Calculated properties

Calculations on ScAl3O6 (R3) with PBEsol yield a mean electron effective mass of 2.44 m_e.